DFT results

r2SCAN meta-GGA run on CdGaAsS in R3m finished: hole mass (in the ab plane) = 0.31 m_e, hole mass (along c) = 1.8 m_e
r2SCAN meta-GGA run on AgZn7Ga4 in P-3m1 finished: states at the Fermi level = 0.28 per eV per atom
r2SCAN shifted to the HSE06 gap run on Ag₂Sb₂S₅ in P1̄ finished: refractive index at 589 nm (at 40° from a) = 3.17, refractive index at 589 nm (at 45° from c) = 3.56, refractive index at 589 nm (at 54° from b) = 5.50
r2SCAN meta-GGA run on Nb₃As in P4₂/n finished: absorption of a small sphere in water (400 to 700 nm) = 12 μm²/μm³, absorption of a small sphere in water (700 to 1350 nm) = 4.0 μm²/μm³
r2SCAN meta-GGA run on Ni₂IrZn₆ in P3̄m1 finished: reflectance (450 nm) = 49 %, reflectance (550 nm) = 58 %, reflectance (633 nm) = 60 %, reflectance (650 nm) = 60 %
r2SCAN+rVV10 run on Cs₄Th₂(P₂S₆)₃ in P1̄ finished: electrons per atom (filled shells, S 3p) = 4.6, band centre from the valence band top (filled shells, S 3p) = -2.12 eV
r2SCAN+rVV10 shifted to the HSE06 gap run on C15H13FO3S in P-1 finished: onset of direct absorption at 1 per μm = 4.52 eV, calculated onset above band gap = 0.07 eV, onset of direct absorption at 10 per μm = 4.85 eV, direct absorption at 589 nm = 0.00 per μm, efficiency of an ideal solar cell 0.5 μm thick by direct absorption = 0.0 %
r2SCAN shifted to the HSE06 gap run on K3SrF7 in Cm finished: refractive index at long wavelengths = 1.42, electronic permittivity = 2.03, refractive index at 589 nm = 1.45, birefringence at long wavelengths = 0.211, birefringence at 589 nm = 0.251, onset of direct absorption at 1 per μm = 2.86 eV
r2SCAN+rVV10 run on La8Ir3PtTe4 in R-3m finished: absorption of a small sphere in water (400 to 700 nm) = 7.8 μm²/μm³, absorption of a small sphere in water (700 to 1350 nm) = 9.6 μm²/μm³
r2SCAN meta-GGA run on LiIrSb in P4/nmm finished: states at Fermi level with spin-orbit coupling = 0.48 per eV per atom
r2SCAN meta-GGA run on CaZn₄Al₂ in I4/mmm finished: mean Bader charge (Ca) = 1.34 e, mean Bader charge (Zn) = -0.58 e, mean Bader charge (Al) = 0.48 e
r2SCAN+SOC run on SrHgRe₂O₈ in C2/m finished: valence spin splitting = 0.00 meV, valence spin splitting coefficient α = 0.00 eV Å, conduction spin splitting = 0.00 meV, conduction spin splitting coefficient α = 0.00 eV Å
r2SCAN+U shifted to the HSE06 gap run on gasparite-(Ce) (CeAsO₄) finished: onset of direct absorption at 1 per μm = 4.25 eV, calculated onset above band gap = 0.06 eV, onset of direct absorption at 10 per μm = 7.76 eV, direct absorption at 589 nm = 0.00 per μm, efficiency of an ideal solar cell 0.5 μm thick by direct absorption = 0.0 %
r2SCAN+rVV10 run on SrLa3Y2Te6 in C2/m finished: electrons per atom (filled shells, La 5d) = 2.3, electrons per atom (filled shells, La 4f) = 0.2, band centre from the Fermi level (filled shells, La 4f) = -2.04 eV, electrons per atom (filled shells, Y 4d) = 2.2, electrons per atom (filled shells, Te 5s) = 1.6, band centre from the Fermi level (filled shells, Te 5s) = -12.46 eV
r2SCAN+rVV10 run on BaCa3Ni2 in C2/m finished: plasma frequency = 2.04 eV, rms Fermi velocity = 2.75 ×10⁵ m/s, resistivity times mean free path = 35.6 ×10⁻¹⁶ Ω m², lowest plasma frequency = 1.95 eV, highest plasma frequency = 2.20 eV, resistivity times mean free path along best axis = 32.1 ×10⁻¹⁶ Ω m²
r2SCAN+rVV10 run on Ti₂Te₃Se in P3̄m1 (remark: metallic, and in good metals electrons carry most of the heat) finished: bulk over shear modulus = 1.50, longitudinal sound speed = 3.08 km/s, transverse sound speed = 1.83 km/s, mean sound speed = 2.03 km/s, Debye temperature = 203 K, minimum lattice thermal conductivity = 0.43 W/(m K)
r2SCAN meta-GGA run on CuAu6Sn in C2/m finished: calculated band gap = 0.00 eV
r2SCAN meta-GGA run on YPd₂ in Cmcm finished: mean interband ε2 from 800 to 2500 nm = 19
r2SCAN+U run on Rb₃Ag₂CrF₉ in P3̄m1 finished: field gradient Vzz (Ag) = -0.14 ×10²¹ V/m², field gradient's asymmetry (Ag) = 0.00, field gradient Vzz (Cr) = 0.09 ×10²¹ V/m², field gradient's asymmetry (Cr) = 0.00, quadrupole coupling size (Cr) = 0.344 MHz, highest NQR line (Cr) = 0.172 MHz
r2SCAN meta-GGA run on Hf₃ZrO in Cm finished: resistivity times mean free path along worst axis = 41.7 ×10⁻¹⁶ Ω m²
r2SCAN meta-GGA run on KTlSeO₄ in Cmcm finished: hole mass (along c) = 0.52 m_e, hole mass (along b) = 1.0 m_e, hole mass (along a) = 6.6 m_e
r2SCAN+rVV10 run on C₉H₁₁O₃N in P1 finished: nearest neighbours (H–O) = 0.99 Å, nearest neighbours (H–N) = 1.02 Å, nearest neighbours (C–H) = 1.08 Å, nearest neighbours (C–O) = 1.24 Å, nearest neighbours (C–C) = 1.39 Å
r2SCAN+rVV10 shifted to the HSE06 gap run on TaOBrCl₂ in C2/m finished: refractive index at 589 nm (at 41° from a) = 2.14, refractive index at 589 nm (along b) = 2.17, refractive index at 589 nm (at 15° from c) = 2.31
r2SCAN meta-GGA run on Sc₂Zr₃Ni₂ in C2/m finished: elastic constant (C46) = -10.8 GPa